Task: estimate the MACE-MPA-0 (machine-learned potential) result for TiMo2 (I4/mmm).
Answer: c44 48.38 GPa, ν (Hill average) 0.346, longitudinal wave speed cL in a polycrystal 6.250 km s⁻¹, vt (polycrystal) 3.030 km s⁻¹ and θD from elastic constants 403.3 K

Task: estimate the r2SCAN+rVV10 result for a neutral Se vacancy defect (Vac(Se)) in NaCrSe2 (P-3m1) (pure-element reservoirs, 36-atom supercell).
Answer: formation energy 3.23 eV

Q: What does rVV10 give for a 2D sheet of HfSnPtSe6 (R3) (2-layer)?
A: The energy of cleavage is 0.40 J/m².

Q: What does PBEsol give for Pb at the In position (Pb(In)) (site 4 of 4) in In2SiO5 (P-1) (site fraction 1/8)?
A: The ΔE_sub is 2.45 eV.

Q: What does HSE06 give for a neutral Pd vacancy defect (Vac(Pd)) (site 3 of 4) in Zr3Pd4Sb4 (P1) (pure-element reservoirs, 33-atom supercell) (remark: doubtful: it includes the strain energy of another functional's geometry)?
A: The formation energy is 1.83 eV.

Q: What does r2SCAN+SOC give for Sr at the La position (Sr(La)) in LaPdGa5 (P4/mmm) (site fraction 1/4)?
A: The DOS near EF (about ±0.4 eV) is 0.378 states/eV per atom.

Q: What does r2SCAN give for ZrCu3(0001) (P6_3/mmc) (10.4 Å thin film)?
A: The specific surface energy is 1.85 J/m².

Task: estimate the LDA result for a neutral Sb-on-Ni antisite defect (Sb(Ni)) (next to 8 Ni and 4 Sb) in Ni6InSb (P4/mmm) (periodic cell with 32 atoms) (remark: doubtful: the average over energy may be far from the value at the Fermi level itself, and can even change the other way).
Answer: DOS near EF (about ±0.4 eV) 0.649 states/eV per atom

Q: What does r2SCAN give for Ta2VMo3(101) (P4/mmm) (6.0 Å thin film)?
A: The DOS near EF (about ±0.2 eV) is 1.006 states/eV per atom.

Q: What does mBEEF give for Ca2Pd6Si(0001) (R-3m) (15.1 Å thin film)?
A: The E_vac − EF is 4.46 eV.

Task: estimate the HSE06 result for the (11-20) surface of Ag2Cu7 (P-31m) (6.8 Å film).
Answer: calculated energy band gap 0.00 eV

Q: What does TPSS give for Cs2InCrI3Cl3 (Fmm2)?
A: The net magnetic moment μ is 0.30 μ_B/atom.

Q: What does BEEF-vdW give for NiSn2 (I4/mcm)?
A: The DOS near EF (about ±0.4 eV) is 0.464 states/eV per atom.

Task: estimate the HISS result for YFe2BSi (I4mm) (remark: doubtful: the run may have ended in a false, metastable or unconverged electronic or spin state).
Answer: net magnetic moment μ 1.07 μ_B/atom

Task: estimate the PET-OMat-S (machine-learned potential) result for Ti2PtAl3 (P63/mmc).
Answer: c44 87.36 GPa, max. Γ phonon freq. (computed cell) 520.4 cm⁻¹, ν (Hill average) 0.241, longitudinal wave speed cL in a polycrystal 6.187 km s⁻¹, vt (polycrystal) 3.616 km s⁻¹ and θD from elastic constants 475.4 K

Q: What does r2SCAN give for a neutral Y vacancy defect (Vac(Y)) (site 4 of 4) in Y5Ga3 (C2/m) (periodic cell with 32 atoms)?
A: The DOS near EF (about ±0.4 eV) is 0.859 states/eV per atom.

Q: What does r2SCAN give for N at the C position (N(C)) (site 2 of 2) in β-diniobium carbide (P-31m) (site fraction 1/9)?
A: The DOS near EF (about ±0.4 eV) is 0.408 states/eV per atom.

Q: What does r2SCAN give for the (100) surface of CdHgS2 (Pna21) (3.6 Å film)?
A: The electron affinity χ is 4.02 eV.

Q: What does MACE-MPA-0 (machine-learned potential) give for As at the Co position (As(Co)) in A15 V3Co (site fraction 1/8)?
A: The ΔE_sub is -0.75 eV.

Q: What does HISS give for a neutral Ru vacancy defect (Vac(Ru)) in Ru2BiO6 (P-31m) (periodic cell with 27 atoms)?
A: The DOS near EF (about ±0.4 eV) is 0.262 states/eV per atom.

Q: What does PBEsol give for NbMn2 Laves phase?
A: The DOS near EF (about ±0.4 eV) is 1.450 states/eV per atom.

Task: estimate the HSE06 result for GeSiC(010) (Cm) (6.6 Å thin film).
Answer: calculated energy band gap 0.00 eV

Q: What does PBEsol give for CuPd7Ag10 (Cm) (dopant pair: middle) (remark: doubtful: the reference from which the result counts may be unsound)?
A: The E_int of the pair (< 0 for attraction) is 0.043 eV.

Q: What does v2-sregTM give for a (10-10) slab of RhIn2 (roughly 13 Å in thickness, outermost In sites occupied by Mg)?
A: The E_vac − EF is 3.75 eV.